Computed values

According to HSE06, Zn4SiGeO8 in F-43m (remark: doubtful: it includes the strain energy of another functional's geometry) has an excess enthalpy over a mechanical mixture of Fd3̄m Zn₂GeO₄ and Fd3̄m Zn₂SiO₄ of 3.405 meV per atom.